Calculated properties

Crystal; Space group; Case; Method; Remark; Result
Ca₂Zn₂In; No. 127; Sn incorporated on the In sublattice (Sn_{In}), 1 out of 6; LDA; -; electronic density of states near the Fermi level (within about 0.4 eV) 0.603 states/eV per atom
PtPdAgGa; No. 99; neutral antisite Ag on the Pt sublattice (Ag_{Pt}), 32-atom supercell; r²SCAN+SOC; -; electronic density of states near the Fermi level (within about 0.4 eV) 0.265 states/eV per atom
GaGe₂Sb; No. 122; neutral Li at an interstitial site (Liᵢ), 32-atom supercell; PBEsol; -; electronic density of states near the Fermi level (within about 0.4 eV) 0.203 states/eV per atom
Rb₂NaHgF₆; No. 225; -; HSE06; doubtful: the cells may differ in a second way, such as a distortion that only some of them made, so their differences needn't come from the stated change; electronic density of states near the Fermi level (within about 0.4 eV) 0.491 states/eV per atom
PdNiSi₂; No. 11; -; PBEsol; -; "electronic density of states near the Fermi level (within about 0.4 eV) 0.302 states/eV per atom; arithmetic mean of the Voigt and Reuss shear moduli 75.61 GPa; polycrystalline Young's modulus (Hill) 198.8 GPa; largest normal-mode wavenumber at the simulation cell's Brillouin-zone center 401.4 1/cm; Hill-averaged Poisson ratio 0.315; isotropic aggregate VP 6.344 km/s"
Hf₃NbAl₂C₂; No. 156; Zn incorporated on the Al sublattice (Zn_{Al}) (next to 6 Al, 3 Hf and 3 Nb), 1 out of 8; PBEsol; -; electronic density of states near the Fermi level (within about 0.4 eV) 0.387 states/eV per atom
Ti₅Al₂C₃ MAX phase; -; -; PBEsol; -; electronic density of states near the Fermi level (within about 0.4 eV) 0.347 states/eV per atom
Hf₄Nb₂C₃N₃; No. 10; neutral interstitial C (Cᵢ), 24-atom supercell; HSE06; -; electronic density of states near the Fermi level (within about 0.4 eV) 0.224 states/eV per atom
La₄BiAs₂Te; No. 10; neutral Bi-site vacancy (V_{Bi}), 32-atom supercell; r²SCAN+D3(BJ)-ATM; -; electronic density of states near the Fermi level (within about 0.4 eV) 0.441 states/eV per atom
AuGeAs₂; No. 122; -; HSE06; -; electronic density of states near the Fermi level (within about 0.4 eV) 0.355 states/eV per atom
alpha-Co₂Si; -; Cu incorporated on the Si sublattice (Cu_{Si}), 1 out of 8; PBEsol; -; "electronic density of states near the Fermi level (within about 0.4 eV) 1.102 states/eV per atom; spin polarisation near the Fermi level -15.54 %; total magnetization of the cell 6.767 μB; highest spin moment of any atom 0.680 μB"
Ga6N5Sb; Pm; neutral N vacancy (site 3 of 5), 24-atom cell; PBEsol; -; electronic density of states near the Fermi level (within about 0.4 eV) 0.147 states/eV per atom
V₂Pd₈As; No. 2; Au incorporated on the Pd sublattice (Au_{Pd}) (next to 1 As), 1 out of 24; optPBE-vdW; -; electronic density of states near the Fermi level (within about 0.4 eV) 0.867 states/eV per atom
Mg₃RhAg₂; No. 164; neutral antisite Mg on the Rh sublattice (Mg_{Rh}), 48-atom supercell; TM; -; electronic density of states near the Fermi level (within about 0.4 eV) 0.341 states/eV per atom
InAu₂Bi; No. 59; neutral In-site vacancy (V_{In}), 32-atom supercell; r2SCAN; -; electronic density of states near the Fermi level (within about 0.4 eV) 0.380 states/eV per atom
Hf2IrAl8; P4/mmm; neutral O interstitial, 33-atom cell; LDA; -; electronic density of states near the Fermi level (within about 0.4 eV) 0.357 states/eV per atom
V3Cr5; Cmmm; -; HSE06; -; electronic density of states near the Fermi level (within about 0.4 eV) 0.547 states/eV per atom
Cu3Au-type Ni₃Sn; -; Y incorporated on the Sn sublattice (Y_{Sn}), 1 out of 8; OFR2; -; electronic density of states near the Fermi level (within about 0.4 eV) 0.856 states/eV per atom
Co5Si3; Cmmm; -; PBEsol; -; "electronic density of states near the Fermi level (within about 0.4 eV) 0.685 states/eV per atom; spin polarisation near the Fermi level -6.02 %; highest spin moment of any atom 0.360 μB; magneto-crystalline anisotropy energy per atom (positive values indicate an easy axis) 0.015 meV/atom; MCA energy density (+ easy axis, − easy plane) 0.227 MJ/m³; atomic orbital magnetic moment (most magnetic element) 0.008 μB"
Sr₂Ni₃AuSb₄; No. 21; Si incorporated on the Sb sublattice (Si_{Sb}) (site 1 of 3), 1 out of 12; optB88-vdW; -; electronic density of states near the Fermi level (within about 0.4 eV) 0.509 states/eV per atom
Sc2TiB6; P-31m; -; HSEsol; -; electronic density of states near the Fermi level (within about 0.4 eV) 0.211 states/eV per atom
Sc3Ir2Ni; P-3m1; -; OFR2; -; electronic density of states near the Fermi level (within about 0.4 eV) 0.489 states/eV per atom
TaVPd₆; No. 123; Hf incorporated on the Ta sublattice (Hf_{Ta}), 1 out of 4; r2SCAN; -; "electronic density of states near the Fermi level (within about 0.4 eV) 0.363 states/eV per atom; total magnetization of the cell 8.093 μB; highest spin moment of any atom 2.151 μB"
Ag₄Cu; No. 12; -; HSE06; -; electronic density of states near the Fermi level (within about 0.4 eV) 0.233 states/eV per atom